- SrMg6Zn4 (P-6m2): HSE06 hybrid DFT computed electronic band gap 0.0 eV
- MnTe2 (R-3m, #166): TM net spin moment 1.0 Bohr magnetons per atom
- Sn3VS3Se5 (Pm, #6): rev-vdW-DF2 average volume per atom 24 Å³ per atom
- Co3RhO (Pm-3m, #221): DFT (PBEsol) computed electronic band gap 0.0 eV
- AlZn2Hf5 (I4/mmm, #139), fixed Ti5Zn2Al cell: r2SCAN meta-GGA mean nearest-neighbor separation 2.772 Å, mean Hf-site bond distance (CN = 12) 2.831 Å
- Pb3Cd4S6Se (R3m, #160): PET-MAD-S 1.6 (machine-learned potential) enthalpy of formation -0.7 eV per atom
- C (C2/m, #12), uniaxial ε_[100] = +1%, ε_⊥ = 0: DFT (PBEsol) average electron effective mass 0.45 m₀; vs measured: unstrained C (diamond, Fd-3m): electron mass = 0.386 m_e (single crystal, conductivity, time-resolved cyclotron resonance)
- Ba2Cu4Sn3Bi (P-4m2), +1% biaxial strain in the (100) plane: DFT (PBEsol) average volume per atom 23 Å³ per atom
- infinite-layer CuSrO2 (P4/mmm, #123), ε_[001] = +0.75%, uniaxial: HSE06 hybrid DFT computed electronic band gap 0.0 eV; vs measured: unstrained CuSrO2 (phase not stated): optical gap = 1.8 eV
- Pb2CoPtO6 (R-3, #148): r2SCAN meta-GGA net spin moment 0.3 Bohr magnetons per atom
- CsH (Pm-3m, #221), under biaxial strain of +3% in the (111) plane, other dimensions fixed: vdW-DF-C09 average electron effective mass 0.36 m₀
- Ge6SSeTe4 (Cm, #8): DFT (PBEsol) average distance from the Ge site to its first coordination shell 2.790 Å
- K2CdSiTe4 (Fmm2): HSE06 hybrid DFT computed electronic band gap 1.4 eV
- NbReS4 (R3m, #160), fixed ReVS4 cell: rev-vdW-DF2 near-Fermi-level density of states (DOS, window half-width ≈ 0.2 eV) 0.682 states/eV per atom, spin polarization ratio near the Fermi energy 9.21 %, maximum local spin moment 0.141 μB
- ZrY2C3 (P-3m1, #164): MACE-MPA-0 (machine-learned potential) polycrystalline shear modulus in the Voigt-Reuss-Hill approximation 79.66 GPa, E_VRH 200.2 GPa, C11 244.2 GPa, C12 87.58 GPa, C13 81.56 GPa, C33 244.9 GPa
- Zr3Hf3N2 (R32, #155), pressure: 6 GPa: PET-MAD-S 1.6 (machine-learned potential) average volume per atom 17 Å³ per atom